With hybrid DFT (HSE06), we obtain for Ba2RuZnO6 (I4/mmm) (on the lattice of Sr2RuZnO6) a net moment of 0.20 μB/atom.